Computed values

formula, symmetry, case, theory, remark, result
TmNiC2, Amm2, "(011) surface, ending in Ni over C", r2SCAN, -, work function φ 3.7 eV
intermetallic TiTa4W3, Pmmm, "(011) surface, terminated by TaW over TaW and TaW", r2SCAN, -, work function φ 4.0 eV
Pb0.255Ba0.745S, Fm-3m, statistically disordered mixed crystal, r2SCAN+rVV10, -, mean atomic volume 31 Å^3/atom
intermetallic YbPdPb, P-62m, "(11-21) surface, terminated by Pd over Pb", r2SCAN, -, work function φ 4.0 eV
Zn2SeS, P3m1, "(11-20) surface, terminated by Zn2SeS over Zn2SeS, from the bulk band edges", HSE06, -, ionisation energy 6.3 eV
PrP3O9, C2221, "(110) surface, terminated by PrO over 2 O, from the bulk band edges", r2SCAN, 4f levels left out, EA 0.6 eV
intermetallic CaYRh2Ga, Imm2, "(011) surface, terminated by Rh over Ca and, on the other side, terminated by Ga over Rh", r2SCAN, -, averaged surface energy E_surf 1.29 J/m²; half the trace of the mean surface stress tensor (tensile positive) 0.8 N/m
NaErO2, C2/c, "O vacancy, site 8f at 0.21 0.44 0.21", HSE06, 4f levels left out, (2+/+) double donor level above the valence band 2.70 eV; (2+/+) double donor level below the conduction band 3.17 eV; (+/0) donor level above the valence band 4.10 eV; (+/0) donor level below the conduction band 1.78 eV